Computed values

Calculations on Cd2Mg3ZnTe6 (space group #1) with DFT-PBEsol yield a harmonic mean of the directional hole effective masses of 0.280 m0, a modulus of rigidity (Hill average) of 13.78 GPa, a VRH Young's modulus of 37.06 GPa, a Γ-point frequency of the computational cell's topmost phonon branch of 258.9 cm-1, an enthalpy of mixing ΔH_mix from the Imm2 end members CdZn2Te3 and CdMg2Te3 of 4.939 meV per atom and a Poisson's ratio (Hill) of 0.344. With rVV10, we obtain for ordered W0.5Mo0.5S0.25Se1.75 (space group #156) (remark: without LO-TO splitting) a highest-frequency Γ mode without LO–TO splitting of 407 cm-1. Calculations on S (space group C2221) with evGW@r2SCAN yield a calculated electronic band gap of 3.63 eV. In the lab, S (Fddd) shows a band gap of 2.6 eV (300 K). With r2SCAN+rVV10, we obtain for ordered WS1.5Te0.25Se0.25 (space group #8) an electron effective mass of 0.54 m0.